Calculated properties

LDA run on TiPtSi2(100) slab (Pmn21), 8.0 Å film finished: average DOS within approximately ±0.2 eV of the Fermi level = 0.501 states/eV per atom
optB88-vdW run on Ru3Ga(0001) slab (P63/mmc), 8.6 Å film finished: average DOS within approximately ±0.2 eV of the Fermi level = 1.369 states/eV per atom
LDA run on YB2, (11-20) film, about 10 Å thick, with Zr for the outermost Y finished: average DOS within approximately ±0.2 eV of the Fermi level = 0.602 states/eV per atom
PBEsol run on TiMoSi2(110) slab (P21/m), 9.2 Å film finished: average DOS within approximately ±0.2 eV of the Fermi level = 0.635 states/eV per atom